Computed values

crystal & symmetry & system & functional & computed bandgap [eV] \\
\hline
Cu2SiS2Se & Imm2 & - & HSE06 & 1.31 \\
Ba$_2$HgO$_2$Br$_2$ & C2/m & uniaxially strained by +1.2% along [001] & DSH & 6.23 \\
MgIn$_2$SiO$_6$ & R$\bar{3}$ & - & r²SCAN+D3(BJ) & 2.89 \\
Ba$_2$LaNbO$_6$ & I4/m & uniaxially strained by +1.6% along [100] & MGGAC & 3.76 \\